{"formula": "hexagonal dinickel silicide", "xc": "PBE", "density of states N(E) averaged over approximately E_F ± 0.2 eV [states/eV per atom]": 0.577}
{"formula": "A15 Mo3Ir", "case": "biaxially strained by -0.75% in the (110) plane", "xc": "r2SCAN", "density of states N(E) averaged over approximately E_F ± 0.2 eV [states/eV per atom]": 1.127, "total energy per atom referenced to zero strain [meV/atom]": 2.601, "average in-plane normal stress (+ tensile, − compressive) [GPa]": -3.414}
{"formula": "W2B", "sg": "I4/mcm", "case": "-1% biaxial strain in the (001) plane", "xc": "PW91", "density of states N(E) averaged over approximately E_F ± 0.2 eV [states/eV per atom]": 0.555}
{"formula": "Ga3Al2N2As3", "sg": "R3m, no. 160", "xc": "PBE+D3(BJ)", "density of states N(E) averaged over approximately E_F ± 0.2 eV [states/eV per atom]": 0.087}
{"formula": "NbSTe", "sg": "P-6m2, no. 187", "case": "+3.6% shear, axes [1-100] and [0001]", "xc": "r²SCAN+rVV10", "density of states N(E) averaged over approximately E_F ± 0.2 eV [states/eV per atom]": 1.083}
{"formula": "MoReSe4", "sg": "P-6m2", "xc": "LDA", "density of states N(E) averaged over approximately E_F ± 0.2 eV [states/eV per atom]": 0.550}
{"formula": "tetragonal caesium superoxide", "case": "biaxially strained by +2% in the (001) plane", "xc": "r2SCAN", "density of states N(E) averaged over approximately E_F ± 0.2 eV [states/eV per atom]": 2.319, "mean carrier speed at the Fermi energy [10⁵ m/s]": 0.912, "total energy per atom referenced to zero strain [meV/atom]": 3.053, "average in-plane normal stress (+ tensile, − compressive) [GPa]": 1.001}
{"formula": "ordered W0.875Mo0.125", "sg": "C2/m, no. 12", "xc": "optB88-vdW", "density of states N(E) averaged over approximately E_F ± 0.2 eV [states/eV per atom]": 0.505}
{"formula": "ordered In0.5Ga0.5As0.5Sb0.5", "sg": "R3m, no. 160", "case": "in the InGaPSb lattice", "xc": "PBEsol", "density of states N(E) averaged over approximately E_F ± 0.2 eV [states/eV per atom]": 0.109}
{"formula": "δ-titanium(III) nitride", "xc": "PBE", "density of states N(E) averaged over approximately E_F ± 0.2 eV [states/eV per atom]": 0.405, "mean carrier speed at the Fermi energy [10⁵ m/s]": 7.306}
{"formula": "SiC", "sg": "P-6m2", "xc": "PBE", "density of states N(E) averaged over approximately E_F ± 0.2 eV [states/eV per atom]": 0.294, "mean carrier speed at the Fermi energy [10⁵ m/s]": 10.68, "energy per atom referenced to the P63mc structure [meV/atom]": 1308}
{"formula": "MnFeNi2", "sg": "Pmmm, no. 47", "case": "uniaxial strain ε = -3.6% along [001]", "xc": "PBE", "density of states N(E) averaged over approximately E_F ± 0.2 eV [states/eV per atom]": 1.013, "degree of spin polarisation around E_F [%]": -17.85, "largest local spin magnetic moment μ_spin [μ_B]": 3.151, "total energy per atom referenced to zero strain [meV/atom]": 4.601, "applied uniaxial stress (σ > 0 for tension) [GPa]": -2.849}
{"formula": "AsGaB2N4", "sg": "Pm, no. 6", "xc": "PBEsol", "density of states N(E) averaged over approximately E_F ± 0.2 eV [states/eV per atom]": 0.032}
{"formula": "HfMoPb2S4", "sg": "P-6m2, no. 187", "case": "uniaxial strain ε = +4.5% along [1-100]", "xc": "rev-vdW-DF2", "density of states N(E) averaged over approximately E_F ± 0.2 eV [states/eV per atom]": 0.600, "total energy per atom referenced to zero strain [meV/atom]": 14.28, "applied uniaxial stress (σ > 0 for tension) [GPa]": 4.285}
{"formula": "GaAlNAs", "sg": "P3m1", "xc": "PBEsol", "density of states N(E) averaged over approximately E_F ± 0.2 eV [states/eV per atom]": 0.150}
{"formula": "Pb2BiPS6", "sg": "C2/m", "case": "on the lattice of Pb2BiSbS6", "xc": "RPBE", "remark": "doubtful", "density of states N(E) averaged over approximately E_F ± 0.2 eV [states/eV per atom]": 0.440}